formula  symmetry  case  theory  remark  highest optical phonon frequency at Γ [cm-1]
GaBiO4  Cmmm  +4.5% shear strain between [100] and [001]  PBEsol  without LO-TO splitting  677